Simulation summary

formula & case & functional & remark & result \\
\hline
Mn at the (10-11)[1-210] symmetric tilt grain boundary in hcp Ru & substituting for Ru, 2.53 solute atoms per nm² & PBEsol + Landauer transport & the same calculation in r2SCAN missed its lab check on pure metals' clean boundaries; the functionals differ widely on the added resistance; what a magnetic solute adds depends strongly on the functional; the functionals differ on the solute's moment; may not be converged & solute-induced increase in specific grain boundary resistance 0.049 fΩ m²; areal resistance 0.333 fΩ m²; 1 − T̄ (T̄ = mean electron transmission probability) 35.0 %; specific Landauer conductance (per unit area) 1.051 ×10¹⁵ S/m² \\
clean (-111)-oriented slab of monoclinic HfO2 & etch step PF3(g) → F (on 1 Hf) + PF2 (on 2 Hf and 1 O) (PF3 breaking its P-F bond), 1.31 nm² cell & r²SCAN+rVV10 & the path starts from an adduct; the saddle covers only a later part of the step & ΔZPE of activation from the adsorbed state -0.01 eV \\
the (11-23)[1-100] symmetric tilt grain boundary in hcp Re & - & PBEsol + Landauer transport & the same calculation in r2SCAN missed its lab check & areal resistance 0.836 fΩ m²; 1 − T̄ (T̄ = mean electron transmission probability) 52.6 %; specific Landauer conductance (per unit area) 0.6293 ×10¹⁵ S/m² \\
silicon & substitutional B atom complexed with a substitutional Se atom, charge +1 & r2SCAN & such values missed their lab check; one k-point can split like atoms by about 0.3 eV; the frozen core may make Si's shifts 10 to 20% too large & initial-state contribution to the Si 2p XPS binding-energy shift from the pristine crystal, averaged over 3 atoms 2.7 Å from the defect centre 0.23 eV; initial-state contribution to the Si 2p XPS binding-energy shift from the pristine crystal, averaged over 3 atoms 3.2 Å from the defect centre 1.19 eV; initial-state contribution to the Si 2p XPS binding-energy shift from the pristine crystal, averaged over 5 atoms 3.9 Å from the defect centre 0.22 eV; initial-state contribution to the Si 2p XPS binding-energy shift from the pristine crystal, averaged over 2 atoms 4.1 Å from the defect centre 0.36 eV; initial-state contribution to the Si 2p XPS binding-energy shift from the pristine crystal, averaged over 3 atoms 4.7 Å from the defect centre 0.16 eV; initial-state contribution to the Si 2p XPS binding-energy shift from the pristine crystal, averaged over 3 atoms 5.0 Å from the defect centre 0.40 eV \\
amorphous 2:1:2 indium-gallium-zinc oxide & Zn atom (bonded to 5 O; 3.73 Å from the defect) at an O vacancy holding one H (charge +1; as H on metal; the missing O was bonded to 2 In, 1 Ga and 1 Zn; nearest metals Zn at 1.9 Å, In at 2.2 Å, Ga at 2.4 Å, In at 2.6 Å and Zn at 3.1 Å) & HSE06 on r²SCAN geometries & such values missed their lab check; a learned potential made the glass & ⁶⁷Zn C_Q 13.5 MHz \\
CHCCH on the silicon-terminated PtSi(011) surface, Miller index referred to axes b < a < c & - & r²SCAN+rVV10//rev-vdW-DF2 & the same calculation in rev-vdW-DF2 missed its lab check & formation energy w.r.t. CH4(g) + H2(g) 4.08 eV \\
reaction Mo(Cp)* → Mo* + (Cp)* on Mo(110) precovered with 10.7 O per nm² & 1.12 nm² cell & harmonic transition-state theory on rev-vdW-DF2 & this method missed its lab check on clean surfaces' barriers; the layer rearranges into a higher form than its reference, and a lower one may exist; the layer has a lower arrangement that the search missed; the saddle has no imaginary mode on a rigid slab; DFT didn't follow the whole path & log₁₀(k_−1/s⁻¹), reverse step, per site with θ = 1 for each reacting adsorbate, T = 300 °C -2.4 \\
gaseous YF3 & name: yttrium trifluoride & PBE0-D3(BJ)//ωB97X-D3(BJ) & - & adiabatic ionization energy 12.15 eV \\